First-principles data

Within DD-PBE0, BiNa₂AgBr₆ [#146] (at the lattice parameters of KNa₂BiBr₆) is found to have a theoretical smallest direct gap of 4.517 eV.
Cd₂CaCs₂Te₄ [#12] was studied in HSE06, where its theoretical smallest direct gap equals 2.361 eV.
ZrMg₂O₄ [#55] was studied in HSE06, where its theoretical smallest direct gap equals 5.494 eV.
Within HSE06, AlHg₂CuSe₄ [#121] is found to have a theoretical smallest direct gap of 0.903 eV.